Simulation summary

We ran r2SCAN meta-GGA on the Σ53 (6-41)[11-2] symmetric tilt grain boundary in diamond-cubic Si (remark: from thin grains and few k-points, so it can be tenths of an eV off; may depend on the cell's size) and found that its energy of the highest occupied state relative to the bulk valence-band top is -0.05 eV and its lowest unoccupied level relative to the bulk conduction band minimum is 0.15 eV.
We ran GGA-PBEsol on the Σ5 (001) twist grain boundary in rock-salt MgO (remark: from thin grains and few k-points, so it can be tenths of an eV off) and found that its energy of the highest occupied state relative to the bulk valence-band top is 0.13 eV and its lowest unoccupied level relative to the bulk conduction band minimum is -0.75 eV.